Computed values

clean Si(111)-2×2 with adatoms, reaction SiH3Cl(g) → SiH3* + Cl* (dissociative adsorption; SiH3 goes to the Si rest atom and Cl to the Si adatom) at an adatom and the nearest rest atom (bare Si and bare Si), simulation box cross-sectional area: 1.54 nm2 / r2SCAN+rVV10 / Si-Si distance at the transition state (a bond that the reaction forms): 2.90 Å / TS bond length of the new Cl-Si bond: 2.92 angstrom / TS bond length of the scissile Si-Cl bond: 2.18 angstrom
adsorbate-free Si-terminated Ge(001) surface with 2×1 periodicity, reaction SiH4(g) → SiH3* + H* (dissociative adsorption) at the two atoms of one dimer (bare Si and bare Si), slab model with a 2.56 nm² lateral cell / r2SCAN+rVV10 / transition-state interatomic distance of the Si–Si bond made in the reaction: 2.83 angstrom / transition-state interatomic distance of the H–Si bond made in the reaction: 1.61 angstrom / d(Si–H) at the TS (bond cleaved): 1.70 angstrom / lower-bound estimate of the transition structure's imaginary frequency: 162 cm^-1